Relaxed structures from a DFT study of Be on Si's site at the Si core of the basal 90° Shockley partial in SiC (P63mc)

They can include metastable forms and reference structures, such as a clean host or a free molecule. Learned potentials proposed many of the starting structures, and made any amorphous part.

The defect in the dipole's cell (BeC448Si447, charge +2), relaxed in r2SCAN:
896
Lattice="19.5527 -20.1928 -1.5565 17.7566 20.1928 1.5522 0 0 12.3107" pbc="T T T"
Si 8.975 -2.384 -0.185
C 8.89 -5.5 -0.063
C 17.562 -17.966 -0.016
Si 19.362 -17.342 -0.009
C 19.446 -15.451 -0.011
Si 15.935 -14.79 -0.011
Si 21.239 -14.826 -0.011
C 15.967 -12.904 -0.012
C 21.279 -12.924 -0.013
Si 14.207 -12.266 -0.013
Si 19.51 -12.289 -0.012
Si 24.851 -12.317 -0.019
C 14.205 -10.397 -0.014
C 19.52 -10.397 -0.011
C 24.864 -10.404 -0.013
Si 12.43 -9.783 -0.016
Si 17.743 -9.765 -0.011
Si 23.083 -9.762 -0.011
Si 28.432 -9.771 -0.015
C 12.413 -7.912 -0.02
C 17.722 -7.873 -0.009
C 23.077 -7.849 -0.007
C 28.44 -7.838 -0.009
Si 8.883 -7.347 -0.037
Si 14.173 -7.279 -0.012
Si 19.492 -7.243 -0.007
Si 24.859 -7.21 -0.007
Si 30.231 -7.215 -0.012
C 14.133 -5.403 -0.007
C 19.442 -5.352 -0.004
C 24.836 -5.292 -0.003
C 30.253 -5.29 -0.012
Si 10.645 -4.883 -0.018
Si 5.406 -4.81 -0.021
Si 15.878 -4.747 -0.004
Si 21.206 -4.713 -0.004
Si 32.074 -4.698 -0.008
Si 26.626 -4.633 0.013
C 10.655 -3.053 -0.007
C 5.486 -2.924 -0.018
C 15.781 -2.856 0.005
C 21.102 -2.814 -0.004
C 32.145 -2.784 -0.01
C 26.589 -2.691 0.041
Si 13.993 -2.253 0.006
Si 3.785 -2.238 0.011
Si 19.278 -2.203 0.001
Si 24.712 -2.155 0.015
Si 30.357 -2.142 -0.013
C 13.795 -0.366 0.031
C 19.087 -0.316 0.005
C 24.494 -0.255 0.007
C 35.988 -0.304 -0.005
C 30.594 -0.235 -0.017
C 4.046 -0.346 0.071
Si 5.929 0.243 0.124
Si 11.997 0.229 0.074
Be 27.517 0.646 0.083
Si 9.408 0.204 1.203
C 8.07 -3.025 1.363
C 8.97 2.094 1.414
C 20.219 -17.981 1.532
Si 22.034 -17.364 1.536
C 22.113 -15.468 1.529
C 16.797 -15.433 1.525
Si 23.917 -14.855 1.522
Si 18.58 -14.808 1.526
C 13.326 -12.875 1.525
C 18.619 -12.913 1.527
C 23.95 -12.943 1.522
Si 16.856 -12.278 1.526
Si 22.176 -12.3 1.526
C 11.55 -10.404 1.523
C 16.859 -10.397 1.527
C 22.189 -10.398 1.528
C 27.539 -10.414 1.523
Si 9.773 -9.799 1.52
Si 15.085 -9.771 1.526
Si 20.408 -9.765 1.529
Si 25.759 -9.764 1.526
C 9.766 -7.937 1.509
C 15.065 -7.89 1.526
C 20.393 -7.864 1.531
C 25.76 -7.838 1.531
Si 11.531 -7.319 1.525
Si 16.826 -7.255 1.53
Si 22.168 -7.233 1.532
Si 27.545 -7.199 1.532
C 6.255 -5.453 1.515
C 11.511 -5.46 1.53
C 16.778 -5.37 1.534
C 22.125 -5.333 1.535
C 27.548 -5.271 1.541
Si 8.029 -4.873 1.457
Si 13.244 -4.784 1.531
Si 18.531 -4.728 1.536
Si 23.898 -4.689 1.534
Si 29.361 -4.65 1.534
C 2.88 -2.87 1.542
C 13.172 -2.894 1.545
C 18.425 -2.833 1.54
C 23.802 -2.784 1.533
C 29.404 -2.726 1.534
Si 6.37 -2.357 1.527
Si 11.399 -2.309 1.528
Si 16.618 -2.217 1.546
Si 21.96 -2.188 1.535
Si 33.104 -2.181 1.532
C 21.754 -0.297 1.529
C 33.338 -0.285 1.513
Si 19.924 0.329 1.539
Si 35.152 0.338 1.53
Si 29.803 0.451 1.528
C 19.751 2.218 1.544
C 30.056 2.313 1.549
Si 5.179 2.794 1.545
Si 10.757 2.755 1.517
Si 16.164 2.821 1.549
Si 21.488 2.869 1.545
Si 31.842 2.907 1.545
C 5.245 4.694 1.536
C 10.691 4.658 1.532
C 16.076 4.711 1.544
C 21.41 4.748 1.544
C 31.913 4.785 1.54
Si 7.055 5.303 1.509
Si 12.473 5.313 1.541
Si 17.843 5.355 1.544
Si 23.156 5.404 1.547
Si 28.427 5.47 1.541
C 7.076 7.225 1.527
C 12.446 7.224 1.542
C 17.802 7.25 1.543
C 23.125 7.28 1.543
C 28.427 7.329 1.538
Si 10.655 7.848 1.538
Si 16.015 7.869 1.544
Si 21.345 7.889 1.543
Si 26.653 7.925 1.541
C 10.658 9.768 1.542
C 16.008 9.764 1.544
C 21.331 9.765 1.541
C 26.645 9.782 1.534
Si 14.229 10.399 1.544
Si 19.559 10.397 1.543
Si 24.868 10.389 1.538
C 14.248 12.309 1.547
C 19.571 12.287 1.544
C 24.866 12.254 1.534
Si 16.038 12.928 1.546
Si 21.346 12.901 1.541
C 16.088 14.825 1.549
C 21.386 14.782 1.543
Si 17.887 15.449 1.549
Si 27.588 -2.067 1.576
C 11.16 -0.42 1.595
C 1.331 -0.318 1.551
C 16.411 -0.331 1.562
Si 3.145 0.302 1.568
Si 14.582 0.285 1.586
Si 25.113 0.507 1.559
C 3.345 2.192 1.551
C 14.394 2.177 1.553
C 24.982 2.324 1.561
Si 26.721 2.974 1.563
C 26.673 4.836 1.559
C 17.991 17.347 1.556
Si 16.244 17.992 1.554
C 27.816 -0.179 1.676
C 6.742 -0.522 1.759
C 8.276 -0.526 2.472
Si 8.807 -2.355 2.906
Si 8.883 -7.334 3.044
C 8.878 -5.476 3.02
Si 10.618 -4.827 3.05
C 30.731 -0.24 2.986
Si 32.513 0.368 3.042
Si 7.942 2.716 2.973
C 7.954 4.639 3.027
C 17.559 -17.965 3.062
Si 19.358 -17.341 3.068
C 19.444 -15.45 3.066
Si 15.947 -14.778 3.065
Si 21.237 -14.825 3.066
C 15.974 -12.896 3.066
C 21.278 -12.923 3.065
Si 14.21 -12.269 3.066
Si 19.509 -12.289 3.066
Si 24.853 -12.318 3.059
C 14.207 -10.4 3.066
C 19.519 -10.397 3.067
C 24.865 -10.405 3.064
Si 12.433 -9.787 3.062
Si 17.742 -9.766 3.067
Si 23.083 -9.764 3.067
Si 28.432 -9.769 3.064
C 12.42 -7.922 3.059
C 17.721 -7.873 3.069
C 23.075 -7.851 3.071
C 28.439 -7.835 3.071
Si 14.175 -7.279 3.063
Si 19.49 -7.244 3.071
Si 24.856 -7.212 3.07
Si 30.23 -7.211 3.073
C 14.137 -5.403 3.066
C 19.441 -5.352 3.074
C 24.829 -5.297 3.073
C 30.25 -5.283 3.079
Si 5.407 -4.816 3.065
Si 15.878 -4.745 3.074
Si 21.204 -4.714 3.074
Si 32.075 -4.698 3.073
Si 26.615 -4.637 3.072
C 5.491 -2.938 3.073
C 10.576 -2.934 3.058
C 15.779 -2.852 3.082
C 21.098 -2.816 3.075
C 32.153 -2.795 3.076
C 26.557 -2.703 3.07
Si 3.779 -2.248 3.081
Si 13.985 -2.247 3.088
Si 19.276 -2.202 3.078
Si 24.682 -2.157 3.065
Si 30.377 -2.114 3.064
C 13.712 -0.365 3.143
C 3.963 -0.35 3.112
C 19.079 -0.315 3.075
C 24.41 -0.265 3.052
C 35.984 -0.303 3.077
Si 5.762 0.24 3.148
Si 0.494 0.321 3.094
Si 17.265 0.311 3.088
Si 22.549 0.363 3.07
C 6.064 2.13 3.068
C 11.669 2.119 3.088
C 17.086 2.203 3.084
C 22.378 2.245 3.084
C 32.689 2.255 3.069
C 27.532 2.399 3.145
Si 13.461 2.781 3.092
Si 18.837 2.843 3.081
Si 24.096 2.922 3.109
Si 34.474 2.873 3.074
Si 29.272 3.022 3.096
C 13.383 4.679 3.082
C 18.751 4.728 3.081
C 24.045 4.788 3.089
C 29.3 4.865 3.078
Si 9.76 5.275 3.066
Si 15.162 5.333 3.084
Si 20.506 5.375 3.081
Si 31.07 5.449 3.079
Si 25.791 5.451 3.089
C 9.758 7.204 3.076
C 15.126 7.237 3.083
C 20.468 7.261 3.081
C 25.773 7.313 3.081
Si 7.977 7.856 3.07
Si 13.335 7.857 3.082
Si 18.685 7.879 3.081
Si 23.997 7.909 3.08
Si 29.312 7.93 3.078
C 13.332 9.765 3.083
C 18.674 9.765 3.082
C 23.985 9.772 3.077
Si 11.553 10.412 3.082
Si 16.899 10.398 3.083
Si 22.211 10.394 3.08
C 11.566 12.34 3.086
C 16.917 12.298 3.084
C 22.216 12.272 3.08
Si 13.364 12.947 3.085
Si 18.698 12.918 3.084
Si 23.989 12.873 3.072
C 18.748 14.809 3.086
C 13.404 14.852 3.087
Si 20.535 15.428 3.084
Si 15.216 15.464 3.088
C 15.312 17.366 3.09
Si 18.903 17.978 3.095
Si 11.827 0.22 3.19
Si 27.816 0.584 3.427
Si 8.339 0.213 4.295
C 8.056 -3.004 4.497
Si 29.927 0.543 4.47
C 8.797 2.08 4.504
C 20.214 -17.98 4.607
Si 22.029 -17.361 4.611
C 22.112 -15.467 4.604
C 16.797 -15.435 4.604
Si 23.916 -14.854 4.597
Si 18.58 -14.809 4.606
C 13.322 -12.885 4.603
C 18.619 -12.914 4.606
C 23.95 -12.942 4.598
Si 16.856 -12.278 4.605
Si 22.176 -12.3 4.603
C 11.55 -10.404 4.601
C 16.859 -10.397 4.607
C 22.189 -10.398 4.606
C 27.538 -10.415 4.599
Si 9.774 -9.799 4.594
Si 15.085 -9.77 4.604
Si 20.408 -9.764 4.607
Si 25.759 -9.763 4.604
C 9.767 -7.939 4.582
C 15.064 -7.888 4.605
C 20.393 -7.862 4.609
C 25.759 -7.837 4.609
Si 11.53 -7.316 4.588
Si 16.826 -7.254 4.608
Si 22.169 -7.23 4.61
Si 27.541 -7.193 4.611
C 6.255 -5.459 4.597
C 11.51 -5.454 4.583
C 16.777 -5.369 4.612
C 22.127 -5.329 4.614
C 27.53 -5.254 4.62
Si 8.02 -4.864 4.556
Si 13.251 -4.794 4.605
Si 18.531 -4.727 4.614
Si 23.901 -4.684 4.615
Si 29.33 -4.617 4.608
C 2.882 -2.864 4.622
C 13.187 -2.915 4.616
C 18.425 -2.832 4.619
C 23.811 -2.776 4.616
C 29.32 -2.633 4.604
Si 11.418 -2.362 4.628
Si 6.374 -2.298 4.61
Si 16.621 -2.217 4.622
Si 21.955 -2.182 4.615
Si 33.11 -2.179 4.604
C 1.342 -0.317 4.644
C 16.427 -0.33 4.629
C 21.716 -0.296 4.601
C 33.322 -0.282 4.593
Si 14.608 0.287 4.644
Si 19.905 0.329 4.614
Si 35.136 0.339 4.61
Si 25.106 0.389 4.635
C 3.358 2.187 4.635
C 14.41 2.18 4.626
C 19.735 2.219 4.62
C 24.964 2.283 4.641
C 30.133 2.388 4.612
Si 10.688 2.682 4.601
Si 5.198 2.78 4.629
Si 16.172 2.824 4.624
Si 21.47 2.869 4.621
Si 31.884 2.942 4.612
C 10.658 4.617 4.612
C 5.252 4.684 4.616
C 16.081 4.712 4.622
C 21.402 4.75 4.619
C 26.661 4.849 4.638
C 31.935 4.81 4.615
Si 7.062 5.289 4.588
Si 12.456 5.292 4.618
Si 17.846 5.356 4.621
Si 23.145 5.419 4.618
Si 28.424 5.465 4.623
C 7.078 7.217 4.605
C 12.438 7.213 4.619
C 17.804 7.25 4.621
C 23.12 7.29 4.617
C 28.426 7.326 4.619
Si 10.653 7.848 4.615
Si 16.017 7.869 4.621
Si 21.342 7.893 4.619
Si 26.652 7.927 4.618
C 10.657 9.769 4.619
C 16.008 9.764 4.621
C 21.329 9.768 4.619
C 26.644 9.782 4.611
Si 14.23 10.401 4.621
Si 19.557 10.397 4.621
Si 24.868 10.392 4.614
C 14.249 12.311 4.623
C 19.569 12.287 4.622
C 24.867 12.259 4.611
Si 16.039 12.928 4.623
Si 21.345 12.9 4.62
C 16.089 14.825 4.625
C 21.385 14.781 4.621
Si 17.887 15.45 4.626
C 17.992 17.35 4.633
Si 16.243 17.992 4.63
Si 27.375 -2.079 4.656
C 6.591 -0.402 4.689
Si 3.17 0.297 4.669
Si 26.665 3 4.653
C 11.032 -0.533 4.839
C 26.863 -0.24 4.781
C 9.487 -0.553 5.513
Si 8.975 -2.384 5.971
C 17.559 -17.966 6.143
Si 19.361 -17.342 6.147
C 19.445 -15.451 6.145
Si 15.937 -14.791 6.141
Si 21.239 -14.826 6.145
C 15.967 -12.905 6.143
C 21.279 -12.924 6.143
Si 14.205 -12.27 6.141
Si 19.51 -12.289 6.144
Si 24.851 -12.317 6.136
C 14.204 -10.4 6.142
C 19.519 -10.397 6.145
C 24.864 -10.404 6.142
Si 12.43 -9.782 6.139
Si 17.743 -9.765 6.145
Si 23.083 -9.763 6.145
Si 28.433 -9.771 6.139
C 12.414 -7.911 6.136
C 17.722 -7.872 6.147
C 23.075 -7.85 6.149
C 28.44 -7.839 6.144
Si 8.883 -7.347 6.119
Si 14.173 -7.278 6.144
Si 19.491 -7.243 6.149
Si 24.856 -7.211 6.149
Si 30.232 -7.217 6.136
C 8.89 -5.5 6.092
C 14.134 -5.402 6.148
C 30.255 -5.294 6.131
Si 10.645 -4.883 6.137
Si 5.406 -4.81 6.134
Si 32.075 -4.698 6.141
C 10.655 -3.054 6.148
C 5.485 -2.924 6.137
C 32.149 -2.789 6.136
Si 30.369 -2.12 6.119
C 24.254 -0.266 6.142
C 30.636 -0.223 6.068
Si 32.479 0.374 6.113
C 11.697 2.12 6.144
C 32.689 2.256 6.148
Si 7.953 2.72 6.092
C 7.957 4.642 6.126
Si 9.76 5.278 6.146
Si 7.977 7.856 6.147
C 19.441 -5.35 6.153
C 24.828 -5.294 6.157
Si 15.879 -4.746 6.152
Si 21.205 -4.71 6.154
Si 26.615 -4.64 6.178
C 15.784 -2.855 6.161
C 21.099 -2.81 6.159
C 26.56 -2.699 6.228
Si 13.995 -2.253 6.162
Si 3.784 -2.238 6.167
Si 19.276 -2.199 6.16
Si 24.649 -2.132 6.18
C 13.798 -0.365 6.187
C 4.045 -0.346 6.227
C 19.08 -0.312 6.167
C 35.972 -0.303 6.153
Si 11.999 0.229 6.229
Si 0.479 0.323 6.17
Si 17.257 0.312 6.175
Si 22.501 0.355 6.155
C 6.095 2.139 6.185
C 17.082 2.203 6.167
C 22.353 2.246 6.157
C 27.511 2.373 6.196
Si 13.474 2.793 6.156
Si 18.836 2.841 6.164
Si 24.059 2.949 6.151
Si 34.475 2.871 6.154
Si 29.267 2.965 6.153
C 13.388 4.686 6.158
C 18.751 4.727 6.162
C 24.031 4.81 6.153
C 29.292 4.828 6.16
Si 15.166 5.336 6.159
Si 20.506 5.375 6.161
Si 31.063 5.435 6.152
Si 25.777 5.468 6.163
C 9.759 7.207 6.153
C 15.128 7.238 6.159
C 20.469 7.262 6.16
C 25.77 7.324 6.159
Si 13.336 7.856 6.157
Si 18.686 7.879 6.16
Si 23.993 7.913 6.157
Si 29.312 7.931 6.155
C 13.334 9.763 6.158
C 18.673 9.765 6.16
C 23.983 9.775 6.154
Si 11.555 10.408 6.157
Si 16.898 10.398 6.161
Si 22.21 10.395 6.157
C 11.571 12.331 6.16
C 16.916 12.298 6.162
C 22.216 12.273 6.157
Si 13.366 12.944 6.162
Si 18.698 12.919 6.162
Si 23.99 12.87 6.152
C 13.408 14.848 6.164
C 18.748 14.81 6.164
Si 20.535 15.431 6.163
Si 15.217 15.464 6.165
C 15.316 17.365 6.167
Si 18.904 17.979 6.176
Si 5.928 0.243 6.279
Si 27.175 0.563 6.443
Si 9.409 0.204 7.358
C 8.07 -3.025 7.518
Si 8.029 -4.873 7.612
Si 29.918 0.408 7.639
Si 25.086 0.56 7.587
C 8.97 2.095 7.569
C 20.217 -17.982 7.689
Si 22.033 -17.364 7.692
C 22.113 -15.469 7.685
C 16.794 -15.434 7.681
Si 23.917 -14.855 7.678
Si 18.58 -14.808 7.682
C 13.321 -12.886 7.68
C 18.618 -12.914 7.682
C 23.95 -12.943 7.677
Si 16.854 -12.28 7.681
Si 22.176 -12.3 7.681
C 11.55 -10.404 7.678
C 16.859 -10.399 7.683
C 22.19 -10.398 7.684
C 27.539 -10.415 7.677
Si 9.773 -9.799 7.676
Si 15.085 -9.772 7.681
Si 20.408 -9.764 7.684
Si 25.76 -9.765 7.681
C 9.766 -7.937 7.665
C 15.065 -7.891 7.681
C 20.393 -7.863 7.687
C 25.761 -7.839 7.686
Si 11.531 -7.319 7.68
Si 16.826 -7.255 7.686
Si 22.168 -7.231 7.688
Si 27.548 -7.204 7.687
C 6.255 -5.453 7.671
C 11.511 -5.46 7.685
C 16.778 -5.369 7.69
C 22.124 -5.331 7.693
C 27.556 -5.278 7.695
Si 13.244 -4.784 7.686
Si 18.531 -4.726 7.693
Si 23.896 -4.684 7.697
Si 29.38 -4.677 7.684
C 2.878 -2.869 7.697
C 13.173 -2.894 7.7
C 18.426 -2.831 7.7
C 23.793 -2.78 7.709
C 29.447 -2.77 7.683
Si 6.37 -2.357 7.682
Si 11.399 -2.309 7.683
Si 16.619 -2.216 7.704
Si 21.952 -2.178 7.704
Si 33.096 -2.184 7.681
Si 27.654 -2.135 7.719
C 1.327 -0.317 7.707
C 16.414 -0.33 7.724
C 21.728 -0.291 7.716
C 28.175 -0.262 7.749
C 33.295 -0.282 7.673
Si 3.143 0.302 7.723
Si 14.583 0.285 7.744
Si 19.916 0.33 7.713
Si 35.133 0.339 7.689
C 3.344 2.192 7.707
C 14.395 2.177 7.71
C 19.741 2.22 7.705
C 30.08 2.285 7.688
C 24.911 2.403 7.698
Si 5.178 2.794 7.7
Si 10.757 2.755 7.672
Si 16.165 2.821 7.706
Si 21.477 2.87 7.702
Si 31.856 2.904 7.683
Si 26.644 3.042 7.698
C 5.244 4.694 7.691
C 10.691 4.658 7.687
C 16.077 4.711 7.701
C 21.405 4.75 7.702
C 31.915 4.78 7.692
C 26.662 4.873 7.707
Si 7.055 5.303 7.664
Si 12.473 5.312 7.696
Si 17.845 5.355 7.701
Si 23.148 5.415 7.703
Si 28.426 5.471 7.691
C 7.076 7.225 7.682
C 12.446 7.224 7.697
C 17.804 7.249 7.699
C 23.122 7.288 7.699
C 28.428 7.328 7.694
Si 10.656 7.848 7.693
Si 16.016 7.868 7.699
Si 21.343 7.892 7.699
Si 26.652 7.929 7.696
C 10.658 9.768 7.696
C 16.008 9.764 7.699
C 21.329 9.767 7.697
C 26.645 9.784 7.69
Si 14.229 10.399 7.699
Si 19.557 10.398 7.699
Si 24.867 10.39 7.693
C 14.248 12.309 7.701
C 19.57 12.288 7.7
C 24.866 12.255 7.689
Si 16.038 12.928 7.701
Si 21.345 12.902 7.697
C 16.087 14.825 7.704
C 21.385 14.783 7.698
Si 17.886 15.45 7.704
C 17.989 17.349 7.711
Si 16.239 17.992 7.707
C 11.161 -0.42 7.75
C 6.742 -0.522 7.914
C 8.276 -0.526 8.627
Si 8.808 -2.355 9.061
Si 7.942 2.716 9.127
C 17.554 -17.965 9.221
Si 19.358 -17.341 9.225
C 19.443 -15.45 9.222
Si 15.942 -14.784 9.22
Si 21.237 -14.825 9.222
C 15.969 -12.902 9.221
C 21.278 -12.923 9.22
Si 14.206 -12.271 9.22
Si 19.509 -12.289 9.222
Si 24.853 -12.319 9.214
C 14.206 -10.402 9.219
C 19.519 -10.397 9.223
C 24.866 -10.405 9.22
Si 12.433 -9.787 9.217
Si 17.742 -9.766 9.222
Si 23.084 -9.763 9.222
Si 28.433 -9.772 9.219
C 12.42 -7.922 9.214
C 17.722 -7.874 9.224
C 23.078 -7.849 9.225
C 28.441 -7.841 9.227
Si 8.883 -7.334 9.199
Si 14.175 -7.279 9.219
Si 19.491 -7.243 9.226
Si 24.859 -7.21 9.226
Si 30.234 -7.222 9.228
C 8.879 -5.476 9.175
C 14.137 -5.404 9.221
C 19.441 -5.352 9.231
C 24.837 -5.293 9.229
C 30.259 -5.301 9.236
Si 5.407 -4.816 9.22
Si 10.618 -4.827 9.205
Si 15.877 -4.745 9.229
Si 21.205 -4.711 9.233
Si 32.08 -4.706 9.228
Si 26.628 -4.639 9.225
C 5.491 -2.938 9.228
C 10.576 -2.934 9.213
C 15.778 -2.852 9.238
C 21.099 -2.814 9.242
C 32.158 -2.795 9.233
C 26.598 -2.694 9.22
Si 3.779 -2.248 9.236
Si 13.985 -2.247 9.244
Si 19.277 -2.202 9.242
Si 30.381 -2.156 9.234
Si 24.712 -2.131 9.213
C 35.974 -0.302 9.233
C 24.488 -0.23 9.211
C 30.663 -0.247 9.22
Si 0.491 0.321 9.25
Si 22.597 0.369 9.231
Si 32.525 0.381 9.226
Si 27.556 0.579 9.234
C 6.064 2.13 9.223
C 11.669 2.119 9.244
C 17.088 2.203 9.245
C 22.377 2.249 9.244
C 32.682 2.258 9.231
C 27.502 2.383 9.234
Si 13.461 2.781 9.248
Si 18.84 2.843 9.243
Si 34.476 2.875 9.232
Si 29.269 2.985 9.206
C 7.954 4.639 9.182
C 13.383 4.679 9.238
C 18.753 4.728 9.241
C 29.29 4.832 9.229
Si 9.76 5.275 9.221
Si 15.162 5.333 9.24
Si 20.508 5.376 9.241
Si 31.063 5.436 9.228
Si 25.784 5.466 9.249
C 9.759 7.204 9.231
C 15.126 7.237 9.238
C 20.469 7.262 9.239
C 25.772 7.323 9.238
Si 7.977 7.855 9.225
Si 13.335 7.856 9.238
Si 18.686 7.879 9.238
Si 23.995 7.912 9.238
Si 29.311 7.931 9.232
C 13.333 9.765 9.238
C 18.673 9.765 9.237
C 23.983 9.774 9.234
Si 11.554 10.411 9.236
Si 16.899 10.398 9.238
Si 22.21 10.395 9.235
C 11.567 12.337 9.238
C 16.916 12.298 9.24
C 22.216 12.273 9.235
Si 13.364 12.945 9.239
Si 18.698 12.919 9.239
Si 23.989 12.873 9.228
C 18.747 14.809 9.242
C 13.404 14.851 9.24
Si 20.535 15.429 9.24
Si 15.215 15.465 9.242
C 15.308 17.369 9.245
C 13.711 -0.365 9.299
C 3.964 -0.35 9.265
C 19.086 -0.315 9.25
Si 5.762 0.24 9.302
Si 11.827 0.22 9.345
Si 17.269 0.312 9.254
Si 24.081 2.949 9.252
C 24.039 4.81 9.252
Si 18.901 17.979 9.25
Si 8.339 0.213 10.45
C 9.767 -7.94 10.738
Si 11.529 -7.317 10.744
C 11.509 -5.454 10.738
Si 8.02 -4.864 10.711
C 8.056 -3.004 10.652
Si 30.091 0.544 10.749
C 8.797 2.08 10.659
Si 7.062 5.289 10.744
C 20.217 -17.98 10.762
Si 22.031 -17.361 10.766
C 22.112 -15.467 10.759
C 16.793 -15.435 10.76
Si 23.916 -14.853 10.753
Si 18.579 -14.809 10.761
C 13.324 -12.882 10.76
C 18.618 -12.914 10.761
C 23.95 -12.942 10.753
Si 16.854 -12.28 10.761
Si 22.176 -12.299 10.758
C 11.55 -10.405 10.756
C 16.858 -10.398 10.761
C 22.19 -10.398 10.761
C 27.538 -10.416 10.755
Si 9.774 -9.8 10.751
Si 15.085 -9.77 10.759
Si 20.409 -9.763 10.762
Si 25.76 -9.764 10.759
C 15.064 -7.889 10.759
C 20.395 -7.861 10.764
C 25.761 -7.838 10.764
Si 16.826 -7.255 10.763
Si 22.172 -7.229 10.765
Si 27.544 -7.197 10.765
C 6.256 -5.459 10.752
C 16.776 -5.37 10.767
C 22.134 -5.326 10.768
C 27.538 -5.261 10.772
Si 13.25 -4.795 10.76
Si 18.53 -4.728 10.77
Si 23.911 -4.678 10.768
Si 29.342 -4.639 10.765
C 2.882 -2.864 10.777
C 13.186 -2.916 10.771
C 18.422 -2.835 10.776
C 23.837 -2.762 10.769
C 29.351 -2.674 10.764
Si 11.417 -2.362 10.783
Si 6.374 -2.298 10.765
Si 16.619 -2.218 10.778
Si 21.978 -2.184 10.773
Si 33.109 -2.183 10.768
Si 27.464 -2.082 10.791
C 6.591 -0.402 10.844
C 1.345 -0.318 10.796
C 16.423 -0.332 10.786
C 21.785 -0.295 10.775
C 33.315 -0.281 10.769
C 27.214 -0.194 10.808
Si 3.172 0.297 10.823
Si 14.606 0.287 10.8
Si 19.935 0.33 10.781
Si 35.143 0.339 10.774
Si 25.267 0.445 10.775
C 3.359 2.187 10.79
C 14.41 2.18 10.782
C 19.749 2.218 10.783
C 24.993 2.302 10.776
C 30.081 2.353 10.767
Si 10.687 2.682 10.756
Si 5.199 2.78 10.784
Si 16.172 2.824 10.781
Si 21.486 2.868 10.781
Si 31.877 2.937 10.77
Si 26.697 2.998 10.823
C 10.657 4.617 10.767
C 5.252 4.684 10.771
C 16.081 4.713 10.778
C 21.409 4.748 10.781
C 26.671 4.848 10.777
C 31.919 4.798 10.771
Si 12.456 5.292 10.773
Si 17.846 5.357 10.778
Si 23.151 5.417 10.785
Si 28.428 5.464 10.776
C 7.079 7.217 10.76
C 12.438 7.213 10.774
C 17.804 7.251 10.777
C 23.122 7.288 10.78
C 28.429 7.324 10.77
Si 10.654 7.848 10.771
Si 16.016 7.869 10.776
Si 21.343 7.892 10.778
Si 26.654 7.925 10.775
C 10.658 9.768 10.774
C 16.008 9.765 10.777
C 21.329 9.767 10.775
C 26.645 9.78 10.768
Si 14.23 10.401 10.776
Si 19.557 10.397 10.776
Si 24.869 10.391 10.77
C 14.248 12.311 10.778
C 19.57 12.287 10.777
C 24.867 12.259 10.766
Si 16.038 12.929 10.779
Si 21.345 12.9 10.775
C 16.087 14.827 10.781
C 21.385 14.781 10.777
Si 17.886 15.451 10.782
C 17.989 17.351 10.788
Si 16.239 17.992 10.786
C 11.03 -0.533 10.994
C 9.486 -0.553 11.669
Si 7.953 2.72 12.247
Si 0.488 0.322 12.323
Si 17.259 0.311 12.327
Si 22.589 0.368 12.315
Si 32.506 0.38 12.31
C 6.096 2.139 12.34
C 11.696 2.12 12.299
C 17.086 2.202 12.322
C 22.394 2.245 12.319
C 32.672 2.258 12.309
C 27.525 2.373 12.335
Si 13.472 2.793 12.311
Si 18.84 2.842 12.319
Si 24.111 2.924 12.311
Si 34.472 2.873 12.314
Si 29.234 2.983 12.332
C 7.957 4.642 12.282
C 13.388 4.686 12.313
C 18.752 4.727 12.317
C 24.052 4.788 12.319
C 29.299 4.84 12.312
Si 9.76 5.278 12.301
Si 15.165 5.337 12.314
Si 20.507 5.374 12.317
Si 25.798 5.448 12.325
Si 31.062 5.44 12.315
C 9.759 7.207 12.308
C 15.127 7.238 12.314
C 20.468 7.261 12.316
C 25.776 7.311 12.315
Si 7.978 7.855 12.302
Si 13.336 7.856 12.312
Si 18.685 7.879 12.316
Si 23.999 7.908 12.315
Si 29.312 7.93 12.31
C 13.334 9.763 12.314
C 18.673 9.765 12.315
C 23.986 9.772 12.311
Si 11.555 10.407 12.315
Si 16.899 10.398 12.316
Si 22.212 10.393 12.313
C 11.571 12.33 12.32
C 16.916 12.298 12.317
C 22.217 12.271 12.312
Si 13.366 12.944 12.319
Si 18.698 12.919 12.317
Si 23.99 12.87 12.307
C 18.748 14.81 12.319
C 13.408 14.85 12.323
Si 20.535 15.431 12.318
Si 15.218 15.464 12.322
C 15.314 17.367 12.326
Si 18.904 17.979 12.33
